1. Td-tungsten(IV) telluride: r2SCAN root-mean-square Fermi speed ⟨v_F²⟩^(1/2) 2.40 10⁵ m/s, plasma energy along the a direction 1.12 eV, intraband plasma frequency for b-axis polarisation 0.92 eV, plasma frequency ω_p along c 0.63 eV, average in-plane plasma frequency (r2SCAN) 1.02 eV
2. D023 hafnium trialuminide: r2SCAN spin polarization of the current (negative for minority spin) 0.00 %, lowest intraband plasma frequency over all polarization directions 3.67 eV, largest principal value of the plasma frequency tensor 5.08 eV, product of bulk resistivity and electron mean free path 17.8 10⁻¹⁶ Ω m², best-axis ρλ product 15.0 10⁻¹⁶ Ω m², product of bulk resistivity and mean free path along the least favourable axis 28.9 10⁻¹⁶ Ω m²